First-principles data

Compound, Space group, System, experimental value, Functional, Remark, Result
hexagonal yttrium scandate (YScO3), P63cm, "scandium-on-yttrium antisite (Sc_Y), 4b site at fractional coordinates 1/3, 2/3, 0.04, optimal growth conditions for forming this defect", -, r2SCAN with HSE06 band edges, -, "E_f(q = +1, EF = E_VBM) -0.18 eV"
trigonal ordered Mg0.125Zn0.875O, P3m1, "zinc self-interstitial (Zn_i), in the growth limit that most favours this defect", -, r2SCAN with HSE06 band edges, further charges may be stable, defect formation energy with EF halfway between the VBM and CBM 0.74 eV
tetragonal Yb2Ra3O5Te, P4/mmm, -, -, DFT-r2SCAN, -, Te 5s orbital occupancy per atom 1.8; occupied Te 5s band center relative to the valence band maximum -9.42 eV; Te 5p orbital occupancy per atom 5.3; occupied Te 5p band center relative to the valence band maximum -1.02 eV
RbAuPaTe3, Cmcm, -, -, r2SCAN+rVV10, -, Vzz at the Au nucleus -4.96 ×10²¹ V/m²; asymmetry parameter of the electric field gradient at Au 0.05
Ra2EuBiO6, R-3, -, -, DFT-r2SCAN, -, theoretical E_gap 0.38 eV
orthorhombic VLiRb2S4, Fddd, "neutral vacant sulfur site (Va_S), in the sulfur-rich limit", -, r2SCAN+rVV10, -, net magnetic moment change Δμ 2 Bohr magnetons
monoclinic TiFeZnLaO6, Pc, -, -, r2SCAN + SOC, -, orbital moment of Fe with magnetisation in the [1 0 0.13] direction 0.016 Bohr magnetons; orbital moment of Fe with magnetisation in the [0.71 0 1] direction 0.016 Bohr magnetons
tetragonal GaIn2Au4Sr2, I4/mmm, 197Au Mössbauer spectroscopy, -, DFT-r2SCAN, -, Au Mössbauer ΔEQ -2.42 mm/s; Vzz at the Au nucleus -22.3 ×10²¹ V/m²; asymmetry parameter of the electric field gradient at Au 0.37
diamond cubic Si, Fd-3m, interstitial W, "Si (Fd-3m): defect level above the valence band 0.4 eV (for W, donor, interstitial W, DLTS)", DD-RSH-CAM, -, ε(+/0) − Ev 0.40 eV; donor ionization energy (+/0) 0.69 eV
Pd3S (001) [Cmcm] on a Sb2TeSe2 (0001) [R3m] substrate, -, -, -, r2SCAN+rVV10, this method failed a lab check: work of separation, work of separation 1.18 J/m^2
orthorhombic CuTi2Zr, Immm, -, -, DFT-r2SCAN, -, magnitude of CQ(Ti) 11.8 MHz; highest zero-field quadrupole resonance frequency of the Ti nuclei 2.40 MHz; Vzz at the Cu nucleus 1.08 ×10²¹ V/m²; asymmetry parameter of the electric field gradient at Cu 0.97; magnitude of CQ(Cu) 5.73 MHz; highest zero-field quadrupole resonance frequency of the Cu nuclei 3.28 MHz
triclinic In2ZnTeSe3, P1, -, -, r2SCAN+rVV10, -, square root of the per-axis mean-square displacement (MSD) of Zn at 0 K 0.050 Å; square root of the per-axis mean-square displacement (MSD) of In at 0 K 0.043 Å; square root of the per-axis mean-square displacement (MSD) of Te at 0 K 0.041 Å; square root of the per-axis mean-square displacement (MSD) of Se at 0 K 0.045 Å
hexagonal ordered W0.75Mo0.25Te0.5Se1.5, P-6m2, free holes, -, HSE06 + SOC, -, (PF/τ)_max (300 K) 9.0 ×10¹⁰ W/(m K² s); (PF/τ)_max (600 K) 14 ×10¹⁰ W/(m K² s); (PF/τ)_max (900 K) 19 ×10¹⁰ W/(m K² s)
rhombohedral HfBiCa2O6, R3, -, -, DFT-r2SCAN, -, square root of the per-axis mean-square displacement (MSD) of Ca at 0 K 0.047 Å; square root of the per-axis mean-square displacement (MSD) of Bi at 0 K 0.028 Å; square root of the per-axis mean-square displacement (MSD) of Hf at 0 K 0.028 Å; square root of the per-axis mean-square displacement (MSD) of O at 0 K 0.059 Å
Cr2Ni9Ga, P4/mmm, -, -, r2SCAN + SOC, -, magnetocrystalline anisotropy constant 0.28 MJ/m³; E_MCA 0.11 meV per magnetic atom; μ₀H_K 2.2 T; hardness parameter κ 1.90; theoretical (BH)_max 19 kJ/m³
tetragonal Pt2TaTi, P4/mmm, -, -, DFT-r2SCAN, -, Vzz at the Ta nucleus 5.01 ×10²¹ V/m²
K2Tl2Te2S, C2/m, -, -, r2SCAN+rVV10, -, asymmetry parameter of the electric field gradient at Te 0.11
tetragonal CoZr4Ge, P4/mcc, -, -, r2SCAN + SOC, -, magnetocrystalline anisotropy constant -0.76 MJ/m³; E_MCA -0.55 meV per magnetic atom
rhombohedral Ni9Mg2La, R-3m, -, -, DFT-r2SCAN, -, Dsw 672 meV Å²; micromagnetic exchange stiffness 5.4 pJ/m
rhombohedral Mn3CdI8, R-3m, -, -, r2SCAN+U+rVV10, -, asymmetry parameter of the electric field gradient at Cd 0.00; asymmetry parameter of the electric field gradient at Mn 0.06
monoclinic Au2Cu5, C2/m, 197Au Mössbauer spectroscopy, -, DFT-r2SCAN, -, Au Mössbauer ΔEQ 0.35 mm/s; Vzz at the Au nucleus 3.28 ×10²¹ V/m²; asymmetry parameter of the electric field gradient at Au 0.10
trigonal Ir2ScO6, P-31m, -, -, DFT-r2SCAN, -, magnitude of CQ(Ir) 150 MHz; highest zero-field quadrupole resonance frequency of the Ir nuclei 74.9 MHz
rhombohedral AgBa2Si, R3m, -, -, r2SCAN+rVV10, -, formation energy per atom -0.35 eV/atom
bismuth oxybromide (001) [P4/nmm]/BST50 (110) [I4mm] [perovskite (100)] heterojunction, -, -, -, r2SCAN+rVV10 with HSE06 band edges, this method missed its lab check, band offset CBM(BiOBr) − CBM(BaSrTi2O6) -1.92 eV